Simulation summary

* AgBaGeLiSe₄ in I-4, tetragonal: GGA-PBEsol ΔE_f -0.93 eV/atom